Computed values

1. BaPt2GeSi (space group P4/nmm, no. 129): HSE06 hybrid DFT computed band gap 0.0 eV
2. Ba6PoSe5 (space group C2/m, no. 12): r2SCAN+rVV10 formation energy -2.3 eV/atom